Simulation summary

- Ca₁₆OsSi₇O₃₂ (Cm): DFT (r2SCAN) V/N 13.9 Å³ per atom
- PaPt₈ (I4/mmm): DFT (r2SCAN) V/N 16.5 Å³ per atom